Simulation summary

## C vacancy near the interface of Al<sub>2</sub>O<sub>3</sub> on the (0001) face of 4H-SiC, in 4H-SiC at a depth of 4.0 Å from its Si-face (0001) interface with Al<sub>2</sub>O<sub>3</sub> (no. 1), 4 Si in the site's first shell
hybrid DFT (HSE06) results
remark: one site in one model
net spin polarization N↑ − N↓ in charge state +1: 1 μB
smallest Si-Si interatomic distance across the vacant site (charge state +1): 2.97 Å
largest atomic Hirshfeld spin population, on Si, charge state +1: 0.20 μB

## substitutional P on a threefold-coordinated Si site with three Si neighbors near the HfSiO<sub>4</sub>/Si(001) interface, 0.7 Å beneath the top (001) surface of Si in contact with HfSiO<sub>4</sub>, interface 1
hybrid DFT (HSE06) results
remark: one site in one model
net spin polarization N↑ − N↓ in charge state 0: 0.00 μB
shortest bond length of the P atom, to Si, charge state 0: 2.283 Å
intrinsic atomic orbital charge, P atom, q = 0: -0.26 e

## Cl_Se defect in freestanding single-layer 2H-WSe<sub>2</sub> at −2% biaxial strain
hybrid DFT (HSE06) results
remark: such sites, shapes and spins missed their lab check
M<sub>tot</sub> (spin only, q = +1): 0.0 μB
shortest Cl–W interatomic distance at charge +1: 2.44 Å
Q<sub>B</sub>(Cl) at q = +1: -0.57 e
M<sub>tot</sub> (spin only, q = 0): 1 μB
shortest Cl–W interatomic distance at charge 0: 2.47 Å
Q<sub>B</sub>(Cl) at q = 0: -0.59 e

## Ga dangling bond (backed by three N) with Si in place of the Ga near the interface of HfO2 on GaN(0001), 0.7 Å inside GaN from interface 1, HfO<sub>2</sub>/GaN on the (0001) Ga face
hybrid DFT (HSE06) results
remark: one site in one model
net spin polarization N↑ − N↓ in charge state +2: 0.00 μB
shortest bond length of the Si atom, to N, charge state +2: 1.700 Å
intrinsic atomic orbital charge, Si atom, q = +2: 1.49 e

## Si dangling bond (backed by three N) with the Si replaced by Sb, near the interface of Si<sub>3</sub>N<sub>4</sub> on the polar faces of Al<sub>0.25</sub>Ga<sub>0.75</sub>N, amorphous Si<sub>3</sub>N<sub>4</sub> on Al<sub>0.25</sub>Ga<sub>0.75</sub>N(000-1) (N face), interface no. 2, 5.1 Å from the interface into the Si<sub>3</sub>N<sub>4</sub>
hybrid DFT (HSE06) results
remark: one site in one model; its depth differs with its charge
net spin polarization N↑ − N↓ in charge state 0: 0.00 μB
shortest bond length of the Sb atom, to N, charge state 0: 1.980 Å
intrinsic atomic orbital charge, Sb atom, q = 0: 1.28 e

## oxygen vacancy near the GeO<sub>2</sub>/Ge(111) interface, 0.6 Å from interface 1 in a-GeO<sub>2</sub>, coordinated by 2 Ge
hybrid DFT (HSE06) results
remark: one site in one model
net spin polarization N↑ − N↓ in charge state +1: 1 μB
smallest Ge-Ge interatomic distance across the vacant site (charge state +1): 4.72 Å
largest atomic Hirshfeld spin population, on Ge, charge state +1: 0.51 μB

## germanium vacancy (V_Ge) near the interface of SiO<sub>2</sub> with (001)-oriented Si<sub>0.5</sub>Ge<sub>0.5</sub> biaxially strained to match silicon, 3.3 Å from interface 2 on the Si<sub>0.5</sub>Ge<sub>0.5</sub> side, at a site with 2 Ge and 2 Si nearest neighbours
hybrid DFT (HSE06) results
remark: one site in one model
net spin polarization N↑ − N↓ in charge state 0: 0.00 μB
closest Si···Ge approach across the vacancy at charge state 0: 3.03 Å

## N interstitial near the SiO<sub>2</sub>/Si<sub>3</sub>N<sub>4</sub> interface, host: amorphous Si<sub>3</sub>N<sub>4</sub>, depth from interface 1: 1.3 Å, coordination at charge +1: 1 N + 1 Si, at charge -1: 1 N + 2 Si
hybrid DFT (HSE06) results
remark: one site in one model
net spin polarization N↑ − N↓ in charge state -1: 0.00 μB
shortest bond distance from the N atom, to a neighboring N, charge state -1: 1.505 Å
intrinsic atomic orbital charge, N atom, q = -1: -0.83 e

## an As vacancy near the interface of HfO2 on In-terminated InAs(001), 8.1 Å into the InAs from interface 1, the upper cation-terminated (001) face of InAs against HfO2, at a site bonded to 4 In
hybrid DFT (HSE06) results
remark: one site in one model
net spin polarization N↑ − N↓ in charge state -2: 1 μB
smallest In-In interatomic distance across the vacant site (charge state -2): 3.07 Å
largest atomic Hirshfeld spin population, on In, charge state -2: 0.14 μB

## gallium vacancy in the vicinity of the interface between a pseudomorphic Al<sub>0.25</sub>Ga<sub>0.75</sub>N layer and GaN(0001), 6.2 Å inside GaN from its Ga-polar (0001) interface with Al<sub>0.25</sub>Ga<sub>0.75</sub>N (interface 1), bonded to 4 N
hybrid DFT (HSE06) results
remark: one site in one model; the defect moves or rebonds away from this site
net spin polarization N↑ − N↓ in charge state +4: 1 μB
smallest N-N interatomic distance across the vacant site (charge state +4): 1.26 Å
largest atomic Hirshfeld spin population, on N, charge state +4: 0.76 μB

## Si substituting for Hf, with H added, near the a-HfO<sub>2</sub>/a-InGaZnO<sub>4</sub> interface, at a depth of 2.6 Å in amorphous HfO<sub>2</sub> from interface 1
hybrid DFT (HSE06) results
remark: one site in one model; its depth differs with its charge
net spin polarization N↑ − N↓ in charge state +1: 0.00 μB

## O vacancy near the interface of amorphous HfO<sub>2</sub> on monolayer WS<sub>2</sub>, 6.1 Å from interface 2 in a-HfO<sub>2</sub>, coordinated by 3 Hf
HSE06+D3(BJ) results
remark: one site in one model
net spin polarization N↑ − N↓ in charge state +1: 1 μB
smallest Hf-Hf interatomic distance across the vacant site (charge state +1): 3.47 Å
largest atomic Hirshfeld spin population, on Hf, charge state +1: 0.56 μB

## Si dangling bond (backed by two Si and one Ge) with added H near the interface of nitrided SiO2 on Si0.75Ge0.25(110) strained to Si, 1.0 angstroms inside the Si<sub>0.75</sub>Ge<sub>0.25</sub> from interface 2
hybrid DFT (HSE06) results
remark: one site in one model
net spin polarization N↑ − N↓ in charge state 0: 0.00 μB

## Ga dangling bond (backed by three As) with Ge in place of the Ga near the interface of Al2O3 on In0.5Ga0.5As(110), 0.8 Å into the In<sub>0.5</sub>Ga<sub>0.5</sub>As from interface 2, lower (110) face of In<sub>0.5</sub>Ga<sub>0.5</sub>As against Al<sub>2</sub>O<sub>3</sub>
hybrid DFT (HSE06) results
remark: one site in one model
net spin polarization N↑ − N↓ in charge state 0: 0.00 μB
shortest bond length of the Ge atom, to As, charge state 0: 2.536 Å
intrinsic atomic orbital charge, Ge atom, q = 0: 0.04 e

## a Si dangling bond (backed by three Si) with added O near the interface of nitrided SiO2 on Si(001), 1.4 Å into the Si from interface 1
hybrid DFT (HSE06) results
remark: one site in one model; the passivant also bonds to other atoms; the defect moves or rebonds away from this site
net spin polarization N↑ − N↓ in charge state 0: 1 μB
shortest bond length of the O atom, to Si, charge state 0: 1.633 Å
intrinsic atomic orbital charge, O atom, q = 0: -0.87 e
largest atomic Hirshfeld spin population, on Si, charge state 0: 0.55 μB

## free-standing 2H-WS<sub>2</sub> monolayer with Ta at the S site
hybrid DFT (HSE06) results
remark: such sites, shapes and spins missed their lab check
M<sub>tot</sub> (spin only, q = +1): 0.0 μB
shortest Ta–W interatomic distance at charge +1: 2.56 Å
Q<sub>B</sub>(Ta) at q = +1: 1.04 e
M<sub>tot</sub> (spin only, q = 0): 1 μB
shortest Ta–W interatomic distance at charge 0: 2.61 Å
Q<sub>B</sub>(Ta) at q = 0: 0.94 e

## O vacancy with 2 La in place of 2 Hf beside it near the interface of orthorhombic HfO2(100) on amorphous SiO2, within orthorhombic-phase HfO<sub>2</sub> at a distance of 0.3 Å from interface 1
hybrid DFT (HSE06) results
remark: one site in one model
net spin polarization N↑ − N↓ in charge state -1: 1 μB
largest atomic Hirshfeld spin population, on Si, charge state -1: 0.56 μB

## O interstitial near the amorphous Al<sub>2</sub>O<sub>3</sub>/amorphous InGaZn<sub>4</sub>O<sub>7</sub> interface, z = 5.1 Å into a-Al<sub>2</sub>O<sub>3</sub> (z = 0 at interface 1), nearest bonded atoms 3 Al at q = 0 and 3 Al at q = -2
hybrid DFT (HSE06) results
remark: one site in one model; the defect moves or rebonds away from this site
net spin polarization N↑ − N↓ in charge state -1: 1 μB
shortest bond length of the O atom, to Al, charge state -1: 1.789 Å
intrinsic atomic orbital charge, O atom, q = -1: -0.88 e
largest atomic Hirshfeld spin population, on O, charge state -1: 0.55 μB

## an S vacancy near the interface of amorphous Al2O3 on monolayer MoS2, 1.5 Å into the monolayer MoS2 from interface 1, at a site bonded to 3 Mo
HSE06+D3(BJ) results
remark: one site in one model
net spin polarization N↑ − N↓ in charge state +1: 1 μB
smallest Mo-Mo interatomic distance across the vacant site (charge state +1): 3.11 Å
largest atomic Hirshfeld spin population, on Mo, charge state +1: 0.14 μB

## N-vacancy center plus extra O in the near-interface region of the Si<sub>3</sub>N<sub>4</sub>/Si(001) structure, at a depth of 0.3 Å in amorphous Si<sub>3</sub>N<sub>4</sub> from interface 1
hybrid DFT (HSE06) results
remark: one site in one model; the defect moves or rebonds away from this site; its depth differs with its charge
net spin polarization N↑ − N↓ in charge state +1: 0.00 μB
shortest bond length of the O atom, to Si, charge state +1: 1.648 Å
intrinsic atomic orbital charge, O atom, q = +1: -0.90 e

## interstitial O near the interface of amorphous Al2O3 on amorphous InGa3Zn2O8, 6.9 Å into the amorphous InGa3Zn2O8 from interface 2, bonded to 2 O at charge +2, bonded to 1 Ga + 2 In at charge -2
hybrid DFT (HSE06) results
remark: one site in one model
net spin polarization N↑ − N↓ in charge state 0: 0.00 μB
shortest bond distance from the O atom, to a neighboring O, charge state 0: 1.437 Å
intrinsic atomic orbital charge, O atom, q = 0: -0.42 e

## In_Hf near the a-HfO<sub>2</sub>/a-In<sub>2</sub>O<sub>3</sub> interface, 5.4 Å from interface 1 in a-HfO<sub>2</sub>, coordinated by 7 O
hybrid DFT (HSE06) results
remark: one site in one model
net spin polarization N↑ − N↓ in charge state +1: 0.00 μB
shortest bond length of the In atom, to O, charge state +1: 2.101 Å
intrinsic atomic orbital charge, In atom, q = +1: 1.19 e

## one H2O molecule on free-standing graphene with a four-atom hole (one C and its three neighbours), in the van der Waals well
rev-vdW-DF2 on r2SCAN+rVV10 geometries results
total magnetization: 0.00 μB

## Ga vacancy near the interface between SiO<sub>2</sub> and GaN(1-100), depth 6.3 Å in GaN from interface 1, 4 N nearest neighbours
hybrid DFT (HSE06) results
remark: one site in one model
net spin polarization N↑ − N↓ in charge state 0: 3 μB
smallest N-N interatomic distance across the vacant site (charge state 0): 3.42 Å
largest atomic Hirshfeld spin population, on N, charge state 0: 0.64 μB

## C on Si's site near the interface of SiO2 on the polar faces of 4H-SiC (model 3), 5.1 Å into the amorphous SiO2 from interface 1, the Si face, (0001), of 4H-SiC against SiO2, at a site bonded to 4 O
hybrid DFT (HSE06) results
remark: one site in one model
net spin polarization N↑ − N↓ in charge state -1: 1 μB
shortest bond length of the C atom, to O, charge state -1: 1.362 Å
intrinsic atomic orbital charge, C atom, q = -1: 0.48 e
largest atomic Hirshfeld spin population, on C, charge state -1: 0.56 μB

## single O vacancy near where noncrystalline Al<sub>2</sub>O<sub>3</sub> meets the (001) face of SnO, 4.9 Å from interface 2 in a-Al<sub>2</sub>O<sub>3</sub>, coordinated by 3 Al
HSE06+D3(BJ) results
remark: one site in one model
net spin polarization N↑ − N↓ in charge state 0: 0.00 μB
smallest Al-Al interatomic distance across the vacant site (charge state 0): 2.85 Å

## extra Ti atom in amorphous SiOₓ with x = 1.5, charge state q = 0, arithmetic mean over cells
DFT (r2SCAN) results
remark: the glass is a bond-switching model
total spin moment at the initial state (IS) of the hop: 2 μB
distance between Ti and the closest neighboring atom in the initial configuration for migration: 1.86 Å
elastic strain energy of the glass network at the start of migration: 4.46 eV

## a Si vacancy near the interface of HfO2/SiO2 on Si0.75Ge0.25(001) strained to Si, 1.6 Å into the Si0.75Ge0.25 from interface 4, the lower (001) face of Si0.75Ge0.25 against SiO2, at a site bonded to 4 Si
hybrid DFT (HSE06) results
remark: one site in one model
net spin polarization N↑ − N↓ in charge state 0: 0.00 μB
smallest Si-Si interatomic distance across the vacant site (charge state 0): 2.96 Å

## O interstitial close to the Si(001)/HfO<sub>2</sub> interface, 0.6 Å into the Si from interface 1, the upper (001) face of Si against HfO2, bonded to 2 Si at charge 0, bonded to 1 Hf + 1 Si at charge -2
hybrid DFT (HSE06) results
remark: one site in one model; its depth differs with its charge
net spin polarization N↑ − N↓ in charge state -2: 0.00 μB
shortest bond length of the O atom, to Si, charge state -2: 1.618 Å
intrinsic atomic orbital charge, O atom, q = -2: -0.87 e

## single O vacancy near where noncrystalline Al<sub>2</sub>O<sub>3</sub> meets the (11-20) face of ZnO, depth 2.4 Å in ZnO from interface 2, 4 Zn nearest neighbours
hybrid DFT (HSE06) results
remark: one site in one model
net spin polarization N↑ − N↓ in charge state +1: 1 μB
smallest Zn-Zn interatomic distance across the vacant site (charge state +1): 3.08 Å
largest atomic Hirshfeld spin population, on Zn, charge state +1: 0.21 μB

## extra Co atom in amorphous SiOₓ with x = 1.75, charge state q = +1, arithmetic mean over cells
DFT (r2SCAN) results
remark: the glass is a bond-switching model
total magnetisation at the diffusion saddle point: 2 μB
d<sub>NN</sub>(Co) at the migration transition state: 2.00 Å
strain energy of the amorphous host at the migration saddle point: 0.64 eV

## one Cl atom on free-standing graphene with a six-atom hole (one ring), where it lands
rev-vdW-DF2 on r2SCAN+rVV10 geometries results
total magnetization: 1 μB
magnitude of the largest atomic moment opposing the main one, in its PAW sphere: 0.50 μB
largest local magnetic moment (magnitude, within the PAW sphere): 0.51 μB